Computed values

[HSE] rhombohedral CaC₆, lanthanum incorporated on the calcium sublattice, on 1 of 8 sublattice sites: density of states within about 0.4 eV of the Fermi level = 0.174 states/eV per atom
[rVV10] trigonal RhMn₃Se₈ in P3̄m1, No. 164: density of states within about 0.4 eV of the Fermi level = 0.445 states/eV per atom, spin polarisation near the Fermi level = 5.30 %, shear modulus (Hill average) = 19.21 GPa, Young's modulus (Hill average) = 50.55 GPa, elastic constant C11 = 95.83 GPa, elastic constant C12 = 35.92 GPa